According to DD-PBE0 on HSE06 geometries, a defect pair of an oxygen-for-nitrogen substitution and an oxygen-for-nitrogen substitution in hexagonal BN (at the measured lattice, charge -1, spin 1/2, about C1 symmetry, nucleus: B with 2 N at 1.45 to 1.48 Å and 1 B at 1.63 Å, 1.63 Å from the atom with the most spin) has a ¹¹B isotropic HFCC of 9.14 MHz, a ¹¹B anisotropic hyperfine constant b (A∥ = a + 2b) of 16.9 MHz, a nuclear quadrupole coupling constant of ¹¹B of 3.32 MHz and a Voronoi atomic spin population ρ of 0.221 electrons.